formula, system, method, remark, sphere-projected s population difference for the same atom (defective minus defect-free)
amorphous InGaZnO4 of low density (4.75 g/cm³), "In atom (with a share of the trapped electrons; neighbours O at 2.15, 2.22 and 2.36 Å; nearest metal Zn at 2.72 Å; 3.9 Å from the defect) at interstitial H (charge -1; as a hydroxyl; nearest metals Zn at 2.5 Å, Zn at 2.5 Å, Zn at 3.2 Å, Ga at 3.6 Å and In at 3.6 Å)", r²SCAN, "a learned potential made the glass; metals trap two of the electrons, and in HSE06 such forms are almost never as stable as charge +1", 0.24